First-principles data

compound  space group  system  theory  remark  result  experiment
(001) rocksalt RbF surface  Fm-3m, No. 225  17.2 Å film  DFT (r2SCAN)  -  ionisation energy 6.05 eV  -
NaLiAl2Se4  C2221, No. 20  -  HSE06@PBE  -  theoretical energy band gap 3.55 eV  -
(11-20) CdZn2S2Se surface  P3m1, No. 156  5.9 Å film  vdW-DF  doubtful: it includes the strain energy of another functional's geometry  surface energy per unit area 0.42 J m⁻²  -
(11-20) HgZnSe2 surface  P3m1, No. 156  8.3 Å film  LAK  -  ionisation energy 5.91 eV  -
sanmartinite (ZnWO4)  -  (010) surface plane, 11.4 Å film  MS2  -  electron affinity 4.14 eV  -
Hf3ZrTi2C3N3  P31m, No. 157  -  rev-vdW-DF2  doubtful: it includes the strain energy of another functional's geometry  mixing energy relative to HfZrCN and HfTiCN in the P3m1 structure 13.67 meV/atom  -
ScCu3In2O6  C2/m, No. 12  neutral interstitial In (In(i)), 36-atom cell, from the pure elements  DFT (LDA)  doubtful: it includes the strain energy of another functional's geometry  defect formation energy 1.96 eV  -
PbSnSTe  R3m  (11-20) surface, 8.6 Å film  DFT (PBE)  -  electron affinity 3.61 eV  -
GeTiO3  R-3, No. 148  2D slab, 2 layers  rev-vdW-DF2  -  mean distance to the closest neighbouring atom 1.927 Å; distance between the outermost atomic planes 10.68 Å; average spacing between neighboring layers 6.568 Å  -
HfNbC2  R-3m, No. 166  -  PET-OMAD-S (machine-learned potential)  -  ΔEf -0.86 eV atom⁻¹  -
CdI2-type HfSe2  -  2D slab, 3 layers  PBE0@PBE  -  theoretical energy band gap 1.82 eV  bulk HfSe2 (P-3m1): band gap 1.1 eV
2H-WSSe  P63mc, No. 186  2D slab, 3 layers  PBE+D3(BJ)  doubtful  electron affinity 5.31 eV  -